DFT results

trigonal CaScTe2 [No. 164]
functional: r2SCAN
theoretical density: 4.81 g cm⁻³
cohesive energy: 4.22 eV/atom
electronic density of states at the Fermi level N(EF): 0.228 per eV per atom